Simulation summary

In the lab, AgF (Fm-3m) shows a zone-centre TO phonon of 5.1 THz, or 170 cm⁻¹ (NaCl structure).
Task: estimate the AM05 result for rocksalt silver(I) fluoride (Fm-3m, No. 225).
Answer: frequency of the q = 0 transverse optical mode 174 cm^-1